Computed values

With r2SCAN+D3(BJ)-ATM+SOC, we obtain for F1 H2 La1 (P6$_3$mc) (remark: doubtful: it includes the strain energy of another functional's geometry) an energy of mixing from LaF3 and LaH3 in the P63/mmc structure of 30.67 meV/atom.